Compound & Symmetry & System & lab value & Method & Remark & Result \\
\hline
Si6CSn2Ge3 & Cm & - & - & r2SCAN & - & electronic density of states near the Fermi level (within about 0.4 eV) 0.150 states/eV per atom \\
PbSiGe2 & Pmm2 & P atom occupying a Si lattice site (P_{Si}), x_P = 25% & - & r2SCAN & - & electronic density of states near the Fermi level (within about 0.4 eV) 0.166 states/eV per atom \\
FePt2Ni & R3m & - & - & revPBE & - & electronic density of states near the Fermi level (within about 0.4 eV) 1.008 states/eV per atom; spin polarization ratio near the Fermi energy -42.26 %; maximum atom-resolved spin moment 2.963 μB \\
TaNbC & P3m1 & Cr substituting for Nb, 1 in 9 & - & PBEsol & - & electronic density of states near the Fermi level (within about 0.4 eV) 0.409 states/eV per atom \\
Sn5Li2 & P4/mbm & Au atom occupying a Li lattice site (Au_{Li}), 1/8 substitution & - & PBE & doubtful & electronic density of states near the Fermi level (within about 0.4 eV) 0.358 states/eV per atom \\
NiCoTi2Si8 & Cmmm & Mn atom occupying a Ti lattice site (Mn_{Ti}), 1/4 substitution & - & r2SCAN & - & electronic density of states near the Fermi level (within about 0.4 eV) 0.341 states/eV per atom; spin polarization ratio near the Fermi energy -1.12 % \\
In2Pd4CaSr3 & P1 & - & - & PBEsol & - & electronic density of states near the Fermi level (within about 0.4 eV) 0.463 states/eV per atom; mixing enthalpy with respect to C2/c Sr2Pd2In and C2/c Ca2Pd2In 5.329 meV/atom \\
TiNbB2 & Amm2 & Zr substituting for Nb, 1 in 7 & - & PBEsol & doubtful: it relaxed to a cell whose proportions differ from the given one's by over 8% & electronic density of states near the Fermi level (within about 0.4 eV) 0.454 states/eV per atom \\
ordered Ta0.5Nb0.5Co3 & P-6m2 & - & - & r2SCAN+rVV10 & - & electronic density of states near the Fermi level (within about 0.4 eV) 0.857 states/eV per atom \\
PtSeTe & P3m1 & - & - & SCAN & doubtful & electronic density of states near the Fermi level (within about 0.4 eV) 0.280 states/eV per atom \\
NbCrSe4 & - & 2D slab & - & PBEsol & - & electronic density of states near the Fermi level (within about 0.4 eV) 0.436 states/eV per atom; spin polarization ratio near the Fermi energy 6.79 %; maximum atom-resolved spin moment 2.246 μB \\
perovskite YTiO3 & Pnma & - & ordered moment = 0.77 μB (powder, for Ti, low temperature, neutron diffraction) & PBE & - & electronic density of states near the Fermi level (within about 0.4 eV) 0.382 states/eV per atom; spin polarization ratio near the Fermi energy 78.00 %; maximum atom-resolved spin moment 0.633 μB \\
NbBaO3 & P63/mmc & - & - & revTPSS & - & electronic density of states near the Fermi level (within about 0.4 eV) 0.213 states/eV per atom \\
SnAgSc & P-62m & Pb atom occupying an Ag lattice site (Pb_{Ag}), x_Pb = 16.7% & - & r2SCAN & - & electronic density of states near the Fermi level (within about 0.4 eV) 0.506 states/eV per atom \\
MnNbC & Pnc2 & N atom occupying a C lattice site (N_{C}) (next to 2 Mn and 4 Nb), 1/8 substitution & - & PBEsol & - & electronic density of states near the Fermi level (within about 0.4 eV) 0.698 states/eV per atom; spin polarization ratio near the Fermi energy 17.09 %; total magnetic moment per cell 11.89 μB; maximum atom-resolved spin moment 1.752 μB \\
Cr3C2 & Pnma & - & - & PBEsol & - & electronic density of states near the Fermi level (within about 0.4 eV) 0.718 states/eV per atom \\
Ni2Co3Si10 & C2/m & neutral vacant Si site (Va_{Si}) (site 2 of 5), 45 atoms/cell & - & PBEsol & - & electronic density of states near the Fermi level (within about 0.4 eV) 0.261 states/eV per atom \\
Al2Ni3Be & Cmmm & neutral Be-on-Ni antisite defect (Be_{Ni}) (12-fold site), 24 atoms/cell & - & LAK & - & electronic density of states near the Fermi level (within about 0.4 eV) 0.424 states/eV per atom \\
VSiC2 & R3m & - & - & PBEsol & - & electronic density of states near the Fermi level (within about 0.4 eV) 0.489 states/eV per atom \\
Au2Li & P-3m1 & +1.2% biaxial strain in the (0001) plane ({111} of the parent cubic lattice) & - & PBEsol & doubtful & electronic density of states near the Fermi level (within about 0.4 eV) 0.228 states/eV per atom \\
CaNi2P2 & I4/mmm & neutral Ca vacancy, 25-atom cell & - & PBEsol & - & electronic density of states near the Fermi level (within about 0.4 eV) 0.545 states/eV per atom \\
La4BiSb & I4mm & Sn substituting for Sb, 1 in 5 & - & r2SCAN & - & electronic density of states near the Fermi level (within about 0.4 eV) 1.096 states/eV per atom \\
ordered Sn0.125Ge0.625Si0.25 & P3m1 & neutral vacant Ge site (Va_{Ge}) (next to 3 Si and 1 Sn), 32 atoms/cell & - & BLYP & - & electronic density of states near the Fermi level (within about 0.4 eV) 0.238 states/eV per atom \\
Si6CGe5 & P3m1 & neutral Si vacancy (site 6 of 6), 36-atom cell & - & LDA & - & electronic density of states near the Fermi level (within about 0.4 eV) 0.167 states/eV per atom \\